Simulation summary

HSE06 hybrid DFT gives Ag2Al (space group I4/mmm, no. 139) a mean density of states in a window of roughly ±0.2 eV centred on EF of 0.207 states/eV per atom and an average Fermi velocity of 13.31 10⁵ m/s.

AM05 gives BeZn4SeTe4 (space group R3m) a computed energy gap of 0.89 eV.

GGA-PBEsol predicts that NbIrP (space group P-62m, no. 189) (on the lattice of ZrIrP) has a mean nearest-neighbor separation of 2.433 angstrom and an average distance from the Nb site to its 15 nearest neighbors of 2.978 angstrom.

r2SCAN+D3(BJ) predicts that Y3Si2 (space group R-3m) has a mean density of states in a window of roughly ±0.2 eV centred on EF of 1.077 states/eV per atom.

r2SCAN+D3(BJ) gives Sr2OS (space group R-3m, no. 166) a computed Eg (direct) of 3.322 eV.

r2SCAN meta-GGA gives CsLaZnTe3 (space group Cmcm) a computed energy gap of 1.99 eV. As measured, CsLaZnTe3 (Cmcm) has a band gap of 2.12 eV (orthorhombic, approximate).

r2SCAN meta-GGA predicts that Cd3ZnSeTe3 (space group R3m, no. 160) (-2.25% biaxial strain in the (10-10) plane) has a V/N of 31.1 Å³ per atom.

GGA-PBEsol predicts that Cs2PbZn2S4 (space group C2/m) has an average high-frequency dielectric constant of 5.832 and a static refractive index n(0) averaged over directions of 2.415.

HSE12s gives L12 PtAu3 (space group Pm-3m) a wavenumber of the lowest-lying optical phonon at the Brillouin zone centre (negative if imaginary) of 92.65 cm^-1.

HSE06 hybrid DFT gives GePbSi3C4Sn (space group P1, no. 1) an average electron effective mass of 0.31 m_0.

PET-MAD-S 1.6 (machine-learned potential) predicts that InLa2Zn3Al4 (space group P-4m2, no. 115) has a polycrystalline shear modulus in the Voigt-Reuss-Hill approximation of 42.07 GPa, an E_Hill of 106.3 GPa, an elastic stiffness constant C11 of 129.5 GPa, an elastic stiffness constant C12 of 31.70 GPa, an elastic stiffness constant C13 of 60.30 GPa and an elastic stiffness constant C33 of 111.8 GPa.

HSE06 hybrid DFT gives TiTaNbIr (space group F-43m) (-0.5% biaxial strain in the (001) plane) a V/N of 15.9 Å³ per atom.

rev-vdW-DF2 predicts that Y2CuAl3 (space group P3m1, no. 156) has a V/N of 20.6 Å³ per atom.

GGA-PBEsol gives AlInV2O8 (space group C2/m, no. 12) (remark: doubtful) a directional harmonic mean hole mass ⟨1/mh*⟩⁻¹ of 1.975 m_0.

DD-RSH-CAM predicts that Fr2Mn2BrCl5 (space group Amm2) (remark: not the ground state) has a maximum site-projected spin moment of 4.711 μ_B.

PET-OMat-S (machine-learned potential) gives Nb2MoIn9 (space group Fmmm) a heat of formation of 0.15 eV atom⁻¹.

r2SCAN meta-GGA predicts that TiNbZn2 (space group P4/mmm, no. 123) (+2% uniaxial strain along [100], other dimensions held) has a mean nearest-neighbor separation of 2.788 angstrom, a min. Ti–1NN distance of 2.788 angstrom and a longest center-to-vertex distance in the Ti coordination polyhedron of 2.843 angstrom.

GGA-PBEsol predicts that TiSiCSn (space group R3m, no. 160) (remark: without LO-TO splitting) has a highest-frequency Γ mode without LO–TO splitting of 859 cm^-1.

r2SCAN meta-GGA predicts that In2AlSbAs2 (space group P3m1, no. 156) has a heat of formation of -0.35 eV atom⁻¹.

r2SCAN+rVV10 gives tritin tetroxide (space group P2_1/c, no. 14) a V/N of 16.1 Å³ per atom.

HISS predicts that MnIr2Al (space group Fm-3m, no. 225) (on the lattice of MnCo2Al) has a wavenumber of the lowest-lying optical phonon at the Brillouin zone centre (negative if imaginary) of 167.4 cm^-1.

r2SCAN meta-GGA predicts that BaSrF2 (space group R-3m, no. 166) (-1.5% biaxial strain in the (0001) plane) (remark: without LO-TO splitting) has a highest-frequency Γ mode without LO–TO splitting of 282 cm^-1.

HSE06 hybrid DFT predicts that YVOSe2 (space group C2/m, no. 12) (at 10 GPa) has a maximum site-projected spin moment of 1.853 μ_B.

PET-OMat-S (machine-learned potential) gives KSrSb (space group F-43m) a heat of formation of -0.72 eV atom⁻¹.